We ran HSE06 on Zn on Ga's site next to a vacancy of P in zinc-blende GaP (F-43m) (charge +1, spin 1/2, about C3v symmetry, nucleus: Zn with 3 P at 2.30 Å, part of the defect, 4.32 Å from the atom with the most spin) (remark: this charge is never the stable one) and found that its quadrupole coupling eQVzz/h of ⁶⁷Zn is 59.7 MHz, its field-gradient asymmetry η is 0.00, its net spin on the atom (in its Voronoi cell) is 0.051 electrons, its net s spin on the atom (in its PAW sphere) is 0.001 electrons and its net p spin on the atom (in its PAW sphere) is 0.006 electrons.
We ran HSE06 on the complex formed by nitrogen replacing oxygen and silver replacing zinc in zincite (zinc oxide) (charge -1, spin 1/2, about C3v symmetry, nucleus: Zn with 1 N at 1.92 Å and 3 O at 1.99 to 2.02 Å, 1.92 Å from the atom with the most spin, mean of 3 alike) and found that its quadrupole coupling eQVzz/h of ⁶⁷Zn is -19.6 MHz, its field-gradient asymmetry η is 0.56, its net spin on the atom (in its Voronoi cell) is 0.011 electrons, its net s spin on the atom (in its PAW sphere) is -0.005 electrons, its net p spin on the atom (in its PAW sphere) is -0.002 electrons and its net d spin on the atom (in its PAW sphere) is 0.015 electrons.
We ran DD-PBE0 on HSE06 geometries on Ta on Sn's site next to Zn on Sn's site in rutile SnO2 (P42/mnm) (charge +1, spin 1, about C1 symmetry, nucleus: Zn with 4 O at 1.94 to 2.22 Å, part of the defect, 2.31 Å from the atom with the most spin) and found that its quadrupole coupling eQVzz/h of ⁶⁷Zn is 22.8 MHz and its net spin on the atom (in its Voronoi cell) is -0.003 electrons.